Simulation summary

With r²SCAN, we obtain for Li₄ZnP₂ [R3̄m, no. 166] a theoretical band gap of 1.11 eV. Calculations on Ti₃ZnN₂ [P6₃/mmc, no. 194] with optB88-vdW yield a density of states within about 0.4 eV of the Fermi level of 0.534 states/eV per atom. As measured, La (α, P63/mmc) has a bulk modulus of 27.9 GPa (298 K). Calculations on hexagonal close-packed La with PBEsol yield a bulk modulus of 27 GPa. Calculations on Ti4Co2LiIn4 [P2/m] with PBEsol yield a theoretical band gap of 0.00 eV. With r²SCAN, we obtain for ordered Mg₀.₅Cd₀.₅Te [Amm2, no. 38] a median energy of the optical transitions of 5.073 eV. With r²SCAN, we obtain for Mn₃FeV₂Al₂ [Fmmm, no. 69] (remark: doubtful) a theoretical band gap of 0.00 eV. Calculations on CaAgTeF [P4/nmm] (-0.5% uniaxial strain along [001]) with AM05 yield a theoretical smallest direct gap of 1.257 eV. Calculations on AgAlS₂ [Pna2₁, no. 33] (uniaxial ε_[001] = +3%, ε⊥ = 0) with r2SCAN+SOC yield a mean electron effective mass of 0.24 m_e. With PET-OMat-S+D3(BJ) (machine-learned potential), we obtain for Sc₄C₃ [I4̄3d, no. 220] (biaxially strained by +1% in the (001) plane) a volume of 13.1 Å³/atom. Calculations on ordered Ba₀.₇₅Ca₀.₂₅S [P4/mmm, no. 123] with HSE06 yield an elastic constant C33 of 100.8 GPa, an elastic constant C44 of 21.35 GPa, a Poisson's ratio (Hill average) of 0.251, a longitudinal speed of sound in a polycrystal of 4.602 km/s, a transverse speed of sound in a polycrystal of 2.654 km/s and an elastic Debye temperature of 280.1 K. With PBEsol, we obtain for LuZn₂SbO₆ [R3, no. 146] a mean electron effective mass of 0.27 m_e. Calculations on Ni₂Pt₇ [Fmmm, no. 69] with PET-OMat-S (machine-learned potential) (remark: without LO-TO splitting) yield a highest zone-center phonon frequency of 204 cm-1. With PBEsol, we obtain for FeCoAl4O8 [F-43m] (remark: not the ground state) a volume of 9.5 Å³/atom. With EAM (force field), we obtain for Ta₅Ti₃ [Im3̄m, no. 229] a shear modulus (Hill average) of 56.28 GPa, a Young's modulus (Hill average) of 150.4 GPa, an elastic constant C11 of 193.3 GPa, an elastic constant C12 of 132.8 GPa, an elastic constant C44 of 85.19 GPa and a Poisson's ratio (Hill average) of 0.336. Calculations on B₄P₃Bi [I4̄2m, no. 121] with PBEsol yield an elastic constant C13 of 76.69 GPa, an elastic constant C33 of 278.9 GPa, an elastic constant C44 of 149.5 GPa, a Poisson's ratio (Hill average) of 0.156, a longitudinal speed of sound in a polycrystal of 7.626 km/s and a transverse speed of sound in a polycrystal of 4.870 km/s. With PBEsol, we obtain for LaRuGeSi [P21/m] an elastic Debye temperature of 354.5 K.